First-principles data

Calculations on Hf2Zr2Se7Te (Pm) (+1.5% uniaxial strain along [100]) with MACE-MPA-0+D3(BJ) (machine-learned potential) yield an average volume per atom of 25.3 Å³/atom.